## InGaZnO4 in the amorphous phase, Ga atom (bonded to 4 O; 3.72 Å from the defect) at an O vacancy (charge +2; the missing O was bonded to 1 Ga and 3 Zn; nearest metals Zn at 2.1 Å, Zn at 2.6 Å, Zn at 2.7 Å, Ga at 2.9 Å and In at 3.5 Å)
r2SCAN meta-GGA results
remark: such values missed their lab check; a learned potential made the glass
quadrupole interaction constant C_Q of the ⁷¹Ga nucleus: 22.9 MHz
electric field gradient asymmetry parameter: 0.34